Calculated properties

[r²SCAN ΔSCF on r²SCAN+rVV10 geometries] OH-terminated α-cristobalite SiO2(101) bearing 4.9 single Si–OH groups per square nanometer, Sb atom (in BrHOSb; bonded to O and Br, and to O of the surface) of the adsorbed product of the step O-SbBr2* + H2O → O-SbBr(OH)* + HBr (earlier: SbBr3 binds at O-H and loses Br as HBr), surface coverage 0.61 nm⁻² (remark: not checked against measurements; the product may have lower forms): Sb 3d5/2 initial-state shift vs. Sb bound to 3 Br in SbBr3(g) = 0.04 eV